We ran GGA-PBEsol on barium nickel niobate (Ba3NiNb2O9) (P-3m1) (-0.75% uniaxial strain along [11-20]) (remark: doubtful) and found that its effective mass of electrons is 1.01 m_e.
We ran TASK on SbCl5 (P63/mmc) (at 1.5 GPa) and found that its effective mass of electrons is 0.46 m_e.
When C4Br2F6Te (C2/c) (at 1.5 GPa) is calculated with r²SCAN+rVV10, the effective mass of electrons is 3.00 m_e.
When ScInTe3 (Cmc21) is calculated with r²SCAN+D3(BJ), the effective mass of electrons is 0.48 m_e.
When C2H6Se6 (P21/c) is calculated with rVV10, the effective mass of electrons is 1.31 m_e.
We ran GGA-PBEsol on CsHgN3O6 (R3) (-4.5% biaxial strain in the (0001) plane) (remark: doubtful: two programs disagree under PBEsol) and found that its effective mass of electrons is 0.41 m_e.
When MgAg2SiTeSe3 (Cm) is calculated with OFR2, the effective mass of electrons is 0.14 m_e.
We ran BLYP on Ti2RuNiSb2 (I-42d) and found that its effective mass of electrons is 1.04 m_e.
We ran r²SCAN on ordered Cd0.5Zn0.5S0.25Se0.75 (R3m) and found that its effective mass of electrons is 0.12 m_e.
When Ge3Cl2Br4 (P-3m1) (+1.2% biaxial strain in the (0001) plane) is calculated with rev-vdW-DF2, the effective mass of electrons is 0.44 m_e.
When lithium zinc germanate (Li2ZnGeO4) (I-42m) is calculated with r²SCAN, the effective mass of electrons is 0.39 m_e.
We ran HLE16 on KAuSe2O8 (P-1) (on the lattice of KAuS2O8) (remark: doubtful) and found that its effective mass of electrons is 4.36 m_e.
We ran DFT-LDA on C10H10F6IN2P (C2/m) (-1.5% biaxial strain in the (100) plane, other dimensions held) and found that its effective mass of electrons is 2.33 m_e.
When C8H10N2 (P21/c) is calculated with DFT-LDA, the effective mass of electrons is 1.61 m_e.
When CuGaBr4 (I-4) is calculated with AM05, the effective mass of electrons is 0.54 m_e.
We ran SG4 on ordered Cd0.2Zn0.8Se0.2Te0.8 (Imm2) and found that its effective mass of electrons is 0.08 m_e.
We ran DFT-LDA on CdZn5Se4Te2 (P31m) and found that its effective mass of electrons is 0.08 m_e.
We ran vdW-DF-C09 on Rb2CaSe2O8 (R-3m) (-2.25% biaxial strain in the (0001) plane, other dimensions held) and found that its effective mass of electrons is 0.48 m_e.
We ran AM05 on Cs2UO4 (Cmmm) (remark: doubtful) and found that its effective mass of electrons is 5.73 m_e.
When Ca2GaSe4 (P21/c) is calculated with GGA-PBEsol, the effective mass of electrons is 0.45 m_e.
We ran GGA-PBEsol on K2NiPbO4 (P2/m) (remark: doubtful: the gap is so narrow that the bands may be inverted) and found that its effective mass of electrons is 0.48 m_e.
When GeH3Cl (Cmc21) (-1% biaxial strain in the (001) plane) is calculated with HSE06+D3, the effective mass of electrons is 0.56 m_e.
We ran GGA-PBEsol on TiSn3S7Se (R3m) (+2% uniaxial strain along [0001], other dimensions held) and found that its effective mass of electrons is 0.63 m_e.
When CsK2AsO4 (I-42m) (+1% uniaxial strain along [110], other dimensions held) is calculated with HSE, the effective mass of electrons is 0.43 m_e.
When YSc4GaN6 (P2/m) (+4.5% uniaxial strain along [100]) is calculated with r²SCAN, the effective mass of electrons is 0.29 m_e.
We ran GGA-PBEsol on BaLi4Sb2 (R-3m) and found that its effective mass of electrons is 0.37 m_e.
When InAl2P2As (P3m1) (on the lattice of GaAl2P2As) is calculated with MVS, the effective mass of electrons is 0.38 m_e.
When Mg5ZnSe3Te3 (P3m1) (-1.5% biaxial strain in the (11-20) plane) is calculated with r²SCAN, the effective mass of electrons is 0.21 m_e.
When Na2TiWN4 (I-4) is calculated with r²SCAN+SOC (remark: doubtful), the effective mass of electrons is 0.87 m_e.
We ran HSE06+D3 on gallium(II) sulfide (GaS) (R-3m) (+2.4% uniaxial strain along [11-20]) and found that its effective mass of electrons is 0.48 m_e.
When TiPd2O6 (P-31m) is calculated with r²SCAN, the effective mass of electrons is 0.67 m_e.
When ZrSn2S4Se2 (Cm) (+2.4% uniaxial strain along [010], other dimensions held) is calculated with TASK, the effective mass of electrons is 0.81 m_e.